First-principles data

Crystal & Method & q_Ga (Hirshfeld, product 1) [e] & d(Br–H) of the new bond in the second product [angstrom] & Br–H Mayer bond order in the second product (new bond) & q$_{Hirshfeld}$(Br) in product 2 [e] \\
\hline
the gas-phase abstraction Ga(C2H5)3 + Br → Ga(C2H4)(C2H5)2 + HBr & ωB97X-D3(BJ) & 0.42 & 1.42 & 0.99 & -0.10 \\